Simulation summary

formula	case	functional	remark	kB T² d ln k/dT for the reaction from the adsorbed state at 250 °C [eV]	log10(k/s⁻¹) from the adsorbed state at 250 °C	log10(k_−1/s⁻¹) for the reverse step at 250 °C	log10 of the probability of reaction per gas-surface collision at 250 °C
amorphous SiO₂ with 4.1 OH per nm² plus the O-WF₅* groups left by O-H* + WF₆ → O-WF₅* + HF	reaction WF5* + H2 → WHF4* + HF, 1.45 nm² periodic slab, gas held at 10 Pa	transition-state theory on ωB97M-V//r2SCAN+rVV10	not checked against measurements; one patch of a glass that a learned potential made; the reference surface relaxed to a lower form; the slab has a lower form	1.73	-6.9	7.4	-19.7